Within HISS, a near-interface Ge vacancy in SiO$_{2}$/Si$_{0.75}$Ge$_{0.25}$(001) (Si$_{0.75}$Ge$_{0.25}$ pseudomorphic to Si) (distance into Si$_{0.75}$Ge$_{0.25}$ from interface 1: 7.7 Å, first coordination shell of 1 Ge and 3 Si) (remark: one site in one model; not converged with the cell's size; the same calculation in HSE06 missed its lab check) is found to have a 0/-1 trap level above the Si$_{0.75}$Ge$_{0.25}$ valence band edge of 0.49 eV and a -1/-2 trap level above the Si$_{0.75}$Ge$_{0.25}$ valence band edge of 1.01 eV.

a Si vacancy near the interface of pseudomorphic Si0.75Ge0.25 on Si(001) (3.4 Å into the Si from interface 1, at a site bonded to 4 Si) was studied in TASK (remark: one site in one model; one charge is only metastable; the same calculation in HSE06 missed its lab check), where its +2/+1 trap level above the Si$_{0.75}$Ge$_{0.25}$ valence band edge equals -0.32 eV.